Within PBEsol, famatinite Cu3SbS4 [I-42m] (+0.75% biaxial strain in the (001) plane) is found to have a total energy per atom referenced to zero strain of 0.475 meV/atom and an average in-plane normal stress (+ tensile, − compressive) of 0.584 GPa. Within PBEsol, MgSnO3 [R3c] (-3% uniaxial strain along [0001], other dimensions held) is found to have a total energy per atom referenced to zero strain of 8.868 meV/atom and a uniaxial stress (+ tensile, − compressive) of -8.178 GPa. Within rev-vdW-DF2, Ag2TaNbO6 [R3] (-2% biaxial strain in the (0001) plane) is found to have a total energy per atom referenced to zero strain of 7.810 meV/atom and an average in-plane normal stress (+ tensile, − compressive) of -5.191 GPa. A sheet of C (+1% biaxial strain in its plane) was studied in LDA, where its total energy per atom referenced to zero strain equals 6.833 meV/atom and its average in-plane stress σ_2D (+ tensile, − compressive) equals 4.123 N/m. Within Stillinger-Weber (force field), trigonal Zn₂SSe [P3m1, trigonal] (+1% equibiaxial strain in (0001), other strain components zero) is found to have a total energy per atom referenced to zero strain of 2.311 meV/atom and an average in-plane normal stress (+ tensile, − compressive) of 1.720 GPa. Ta2W3Ge2Si8 [Fmm2] (+1% biaxial strain in the (001) plane) was studied in MACE-MPA-0 (machine-learned potential), where its total energy per atom referenced to zero strain equals 4.151 meV/atom and its average in-plane normal stress (+ tensile, − compressive) equals 4.590 GPa. Within SevenNet-0 (machine-learned potential), orthorhombic BaSrSnTiO₆ [Pmmm, orthorhombic] (+0.5% [001] uniaxial strain) is found to have a total energy per atom referenced to zero strain of 0.240 meV/atom and a uniaxial stress (+ tensile, − compressive) of 1.150 GPa. Within PBEsol, trigonal Ga₂AlP₃ [P3m1, trigonal] (+1% [0001] uniaxial strain) is found to have a total energy per atom referenced to zero strain of 0.913 meV/atom and a uniaxial stress (+ tensile, − compressive) of 1.540 GPa. A sheet of SnSe2 (-1.2% uniaxial strain in its plane, at right angles to a shortest lattice vector) was studied in PET-OMat-S (machine-learned potential), where its total energy per atom referenced to zero strain equals 1.000 meV/atom and its in-plane uniaxial stress (+ tensile, − compressive) equals -0.625 N/m. Within PBEsol, monoclinic TiGe₂O₆ [C2, monoclinic] (+2.25% (001) biaxial strain) is found to have a total energy per atom referenced to zero strain of 1.712 meV/atom and an average in-plane normal stress (+ tensile, − compressive) of 0.989 GPa. Within PET-MAD-S 1.6 (machine-learned potential), monoclinic Nb₅VN₃ [Cm, monoclinic] (+0.75% (001) biaxial strain) is found to have a total energy per atom referenced to zero strain of 1.266 meV/atom and an average in-plane normal stress (+ tensile, − compressive) of 2.054 GPa. trigonal K₃ClI₂ [P3̄m1, trigonal] (+2.4% (112̄0) biaxial strain) was studied in PBEsol, where its total energy per atom referenced to zero strain equals 3.088 meV/atom and its average in-plane normal stress (+ tensile, − compressive) equals 0.516 GPa. rhombohedral ScZnInO₄ [R3m, rhombohedral] (+0.5% (0001) biaxial strain) was studied in PBEsol, where its total energy per atom referenced to zero strain equals 0.549 meV/atom and its average in-plane normal stress (+ tensile, − compressive) equals 1.584 GPa. Within Tersoff (force field), GeSi4 [R3m] (-1% uniaxial strain along [0001]) is found to have a total energy per atom referenced to zero strain of 1.070 meV/atom and a uniaxial stress (+ tensile, − compressive) of -1.670 GPa. Within GFN1-xTB (tight binding), hexagonal WMoSe₄ [P6̄m2, hexagonal] (strained +2.4% in shear between [11̄00] and [112̄0]) is found to have a total energy per atom referenced to zero strain of 2.213 meV/atom and a τ of 1.524 GPa. Within PBEsol, a sheet of WSe2 (+1.5% uniaxial strain in its plane, at right angles to a shortest lattice vector) is found to have a total energy per atom referenced to zero strain of 2.473 meV/atom and an in-plane uniaxial stress (+ tensile, − compressive) of 1.932 N/m. Within PET-OMAD-S (machine-learned potential), rock-salt BaSe [Fm-3m] (+1.5% biaxial strain in the (001) plane) is found to have a total energy per atom referenced to zero strain of 4.554 meV/atom and an average in-plane normal stress (+ tensile, − compressive) of 1.311 GPa. Within EAM (force field), orthorhombic TaW [Cmmm, orthorhombic] (+2.4% equibiaxial strain in (001), other strain components zero) is found to have a total energy per atom referenced to zero strain of 31.79 meV/atom and an average in-plane normal stress (+ tensile, − compressive) of 11.89 GPa. Within r²SCAN+D3(BJ), Mo4S7Se [Cm] (+1.5% uniaxial strain along [010], other dimensions held) is found to have a total energy per atom referenced to zero strain of 2.596 meV/atom and a uniaxial stress (+ tensile, − compressive) of 3.228 GPa. Within PET-MAD-S 1.6 (machine-learned potential), ScTi3C4 [Cmmm] (+3% biaxial strain in the (010) plane) is found to have a total energy per atom referenced to zero strain of 27.67 meV/atom and an average in-plane normal stress (+ tensile, − compressive) of 12.78 GPa. monoclinic Si₄CGe₃ [Pm, monoclinic] (+3.6% [001] uniaxial strain) was studied in PBE, where its total energy per atom referenced to zero strain equals 14.81 meV/atom and its uniaxial stress (+ tensile, − compressive) equals 6.904 GPa. cubic perovskite BaNbO₃ [Pm3̄m, cubic] (-3% (001) biaxial strain) was studied in MACE-MPA-0 (machine-learned potential), where its total energy per atom referenced to zero strain equals 28.62 meV/atom and its average in-plane normal stress (+ tensile, − compressive) equals -11.60 GPa. hexagonal GaBNP [P6̄m2, hexagonal] (-1.2% (0001) biaxial strain) was studied in CHGNet 0.3.0+D3(BJ) (machine-learned potential), where its total energy per atom referenced to zero strain equals 5.644 meV/atom and its average in-plane normal stress (+ tensile, − compressive) equals -5.278 GPa. Within RPBE+D3, tetragonal InAlSb₂ [P4̄m2, tetragonal] (-2.25% (001) biaxial strain) is found to have a total energy per atom referenced to zero strain of 7.196 meV/atom and an average in-plane normal stress (+ tensile, − compressive) of -1.604 GPa. Li4GeO4 [P-1] (-1% biaxial strain in the (001) plane) was studied in PET-OMat-S (machine-learned potential), where its total energy per atom referenced to zero strain equals 0.932 meV/atom and its average in-plane normal stress (+ tensile, − compressive) equals -1.480 GPa. Within PBEsol, trigonal Pb₃HfZr₂O₉ [P3m1, trigonal] (+3% equibiaxial strain in (0001), other strain components zero) is found to have a total energy per atom referenced to zero strain of 25.16 meV/atom and an average in-plane normal stress (+ tensile, − compressive) of 9.144 GPa. Within LDA, monoclinic Ag₂In₂SSe₃ [C2, monoclinic] (uniaxial strain ∥ [100]: -2.25%, transverse dimensions constant) is found to have a total energy per atom referenced to zero strain of 3.329 meV/atom and a uniaxial stress (+ tensile, − compressive) of -1.758 GPa. Within PBE+D3(BJ), CdI2-type MgBr2 [P-3m1] (+0.5% biaxial strain in the (0001) plane) is found to have a total energy per atom referenced to zero strain of 0.240 meV/atom and an average in-plane normal stress (+ tensile, − compressive) of 0.360 GPa. hcp Ru [P63/mmc] (+1.12% shear strain between [0001] and [1-100]) was studied in EAM (force field), where its total energy per atom referenced to zero strain equals 1.055 meV/atom and its τ equals 2.225 GPa. Within PBEsol, Cd3Hg3SeTe5 [Cm] (+2% uniaxial strain along [100]) is found to have a total energy per atom referenced to zero strain of 1.531 meV/atom and a uniaxial stress (+ tensile, − compressive) of 0.791 GPa. Within PET-OMat-S (machine-learned potential), rhombohedral Hf₂ZrTi₂N₅ [R3m, rhombohedral] (-1.5% (0001) biaxial strain) is found to have a total energy per atom referenced to zero strain of 6.983 meV/atom and an average in-plane normal stress (+ tensile, − compressive) of -6.938 GPa. trigonal Si₃CGe₂ [P3m1, trigonal] (+3% (0001) biaxial strain) was studied in MACE-MPA-0 (machine-learned potential), where its total energy per atom referenced to zero strain equals 12.49 meV/atom and its average in-plane normal stress (+ tensile, − compressive) equals 3.718 GPa.